Within AK13, GaNa<sub>2</sub>F<sub>5</sub> (space group P4/mmm) is found to have a CBM effective mass of 1.10 m_e. Sr3BaS4 (space group Cmmm) was studied in SCAN+rVV10, where its formation energy per atom equals -2.49 eV per atom.